{"compound": "Cd2Zn3Se2Te3", "space_group": "R3m", "method": "GGA-PBE", "calculated gap between filled and empty levels [eV]": 0.166}
{"compound": "In3GaN4", "space_group": "P3m1", "system": "C substituting for N (site 2 of 4), 25% C", "method": "HSE06 hybrid DFT", "calculated gap between filled and empty levels [eV]": 0.000}
{"compound": "GeSi4", "space_group": "C2/m", "system": "neutral Si vacancy (site 2 of 4), 30-atom cell", "method": "r2SCAN meta-GGA", "remark": "doubtful: the moment doesn't fit the electron count, so bands are partly filled on this k-mesh", "calculated gap between filled and empty levels [eV]": 0.000}
{"compound": "ScIn3N4", "space_group": "Pm-3m", "system": "Zr substituting for Sc, 1 in 4", "method": "GGA-PBEsol", "calculated gap between filled and empty levels [eV]": 0.000}
{"compound": "TlGaPAs", "space_group": "Pmm2, orthorhombic", "system": "C_P, under -0.75% of biaxial strain in the (001) plane ({001} on the underlying tetragonal axes), 12.5% C", "method": "r2SCAN meta-GGA", "calculated gap between filled and empty levels [eV]": 0.000}
{"compound": "Sn6S3SeTe2", "space_group": "P-1, triclinic", "system": "S_i⁰, 24-atom cell", "method": "GGA-PBE", "calculated gap between filled and empty levels [eV]": 0.000}
{"compound": "GaBP2", "space_group": "P-4m2, tetragonal", "system": "Sn_Ga, 1 in 8", "method": "RPBE", "calculated gap between filled and empty levels [eV]": 0.000}
{"compound": "BiSbTe3", "space_group": "P-1, triclinic", "system": "Bi_Sb⁰, 30-atom cell", "method": "PBE+D3(BJ)", "calculated gap between filled and empty levels [eV]": 0.163}
{"compound": "SnPt3S4Se4", "space_group": "P2/m, monoclinic", "system": "Cl_S (site 2 of 2), 25% Cl", "method": "rVV10", "calculated gap between filled and empty levels [eV]": 0.000}
{"compound": "Hg5S3Te2", "space_group": "Cm, monoclinic", "system": "V_Hg⁰ (site 5 of 5), 30-atom cell", "method": "rev-vdW-DF2", "calculated gap between filled and empty levels [eV]": 0.000}
{"compound": "KZnAs", "space_group": "P6_3/mmc, hexagonal", "system": "V_As⁰, 24-atom cell", "method": "HSE06 hybrid DFT", "remark": "doubtful: the step to a band edge, which was taken from another method's bands, may not hold here", "calculated gap between filled and empty levels [eV]": 0.000}
{"compound": "WMo3S8", "space_group": "Pmm2, orthorhombic", "system": "V_Mo⁰ (site 1 of 3), 24-atom cell", "method": "PBE+D3(BJ)", "remark": "doubtful: the moment doesn't fit the electron count, so bands are partly filled on this k-mesh", "calculated gap between filled and empty levels [eV]": 0.000}
{"compound": "InGa2AlAs4", "space_group": "P3m1", "system": "neutral As-on-Ga antisite (site 2 of 2), 32-atom cell", "method": "PBE+D3(BJ)", "calculated gap between filled and empty levels [eV]": 0.000}
{"compound": "In2Ga4AlSb7", "space_group": "R3m, rhombohedral", "system": "Se_Sb (site 2 of 7), 14.3% Se", "method": "r²SCAN+rVV10", "calculated gap between filled and empty levels [eV]": 0.000}
{"compound": "tungstenite (WS2)", "space_group": "P6_3/mmc, hexagonal", "system": "V_W⁰, 24-atom cell", "method": "rev-vdW-DF2", "calculated gap between filled and empty levels [eV]": 0.000}
{"compound": "Sn2Si3Ge5", "space_group": "Cm", "system": "Ga substituting for Si (site 2 of 3), 1 in 9", "method": "GGA-PBE", "calculated gap between filled and empty levels [eV]": 0.000}